First-principles data

At the r2SCAN+rVV10//rev-vdW-DF2 level, the reaction Cu(Me-amd)* → Cu* + Me-amd* on Al-terminated θ-CuAl2(001) precovered with 2.7 CH3CH(CH2)CH3 per nm² (1.46 nm² cell, Me-amd: N,N'-dimethylacetamidinate) (remark: the same calculation in rev-vdW-DF2 missed its lab check on clean surfaces' barriers; the saddle has no imaginary mode on a rigid slab; the surface itself rearranges; the search may have missed a lower arrangement of the layer; the clean surface was searched harder than the layer) shows an energy of the transition state less that on the clean surface, both relative to the gas of -0.44 eV.

According to RPBE//rev-vdW-DF2, the reaction Ti(CH3)Cl3* + H* → Ti(CH3)Cl2* + HCl* on Al-terminated Al3Ti(110) precovered with 17.1 H per nm² (1.4 nm² cell) (remark: the barrier may be too high, as the path starts above the reactants' lowest state; the surface itself rearranges; the layer rearranges into a higher form than its reference, and a lower one may exist; the search may have missed a lower arrangement of the layer; a lower path, on which other bonds change too, may exist; it binds differently on the clean surface) has an energy of the transition state less that on the clean surface, both relative to the gas of 2.12 eV.